DFT results

Zr2MnGe2 (P4/mbm); r2SCAN; magnetization 0.36 T; degree of spin polarisation at the Fermi energy -42 %
Mg2Ni6N (Fm-3m); r2SCAN; magnetization 0.092 T; degree of spin polarisation at the Fermi energy 52 %